Simulation summary

Formula & Space group & System & Theory & Isotropic ¹⁷O hyperfine coupling a [MHz] & Axial ¹⁷O hyperfine coupling b (A∥ = a + 2b) [MHz] & Quadrupole coupling eQVzz/h of ¹⁷O [MHz] & Net spin on the atom (in its Voronoi cell) [electrons] \\
\hline
monoclinic ZrO2 & P21/c & Cl on O's site next to Nb on Zr's site, charge -1, spin 1/2, on the O site with 3 Zr at a mean 2.09 Å, about C1 symmetry, nucleus: O with 3 Zr at 2.12 to 2.18 Å and 1 Nb at 2.20 Å, 2.2 Å from the atom with the most spin & PBEsol on HSE06 geometries & 0.10 & -5.07 & -0.81 & 0.046 \\